With DD-RSH-CAM, we obtain for a phosphorus-on-aluminum antisite defect in zinc-blende AlP a free-to-bound emission linewidth at 300 K (hole capture in charge state +1) of 0.34 eV.
With r2SCAN with HSE06 band edges, we obtain for Li on Mg's site in CaMg3(CO3)4 (space group R32) a photoluminescence linewidth at 300 K for recombination of a conduction-band electron with the defect in charge state 0 of 0.88 eV.
With r2SCAN with HSE06 band edges, we obtain for substitutional thulium on the platinum site in platinum fluoride (PtF4) (space group Fdd2, no. 43) (remark: further charges may be stable) a photoluminescence linewidth at 300 K for recombination of a conduction-band electron with the defect in charge state 0 of 0.52 eV.
With r2SCAN+rVV10 with HSE06 band edges, we obtain for a fluorine-on-oxygen antisite defect in PtOF2 (space group Pca2_1, no. 29) a free-to-bound emission linewidth at 300 K (hole capture in charge state 0) of 0.30 eV.
Calculations on the hydrogen interstitial in magnesium zirconium oxide (Mg6ZrO8) (space group Fm-3m, no. 225) with r2SCAN with HSE06 band edges (remark: The perfect crystal gains by a distortion that a defect or a carrier set off in another calculation, so it is probably unstable at 0 K, and these numbers are for the undistorted form) yield a free-to-bound emission linewidth at 300 K (hole capture in charge state 0) of 0.77 eV.
Calculations on a germanium-on-zinc antisite defect in kesterite Cu2ZnGeTe4 with r2SCAN+rVV10 with HSE06 band edges (remark: further charges may be stable) yield a photoluminescence linewidth at 300 K for recombination of a conduction-band electron with the defect in charge state +2 of 0.18 eV.
Calculations on substitutional tungsten on the antimony site in ScTiSbO6 (space group P-31c, no. 163) with r2SCAN with HSE06 band edges yield a free-to-bound emission linewidth at 300 K (hole capture in charge state 0) of 0.69 eV.
Calculations on O on P's site in chalcopyrite ZnGeP2 (space group I-42d) with r2SCAN with HSE06 band edges yield a photoluminescence linewidth at 300 K for recombination of a conduction-band electron with the defect in charge state 0 of 0.37 eV.